{"formula": "(100) twist grain boundary (Σ = 5) in copper with one vacancy each on the large-volume and small-volume sites", "xc": "LDA (SIESTA, on a learned potential's structure, single-ζ, mesh ang: 36, reach ang: 11, transmission mesh ang: 130)", "specific grain boundary resistance [fΩ m²]": 0.228}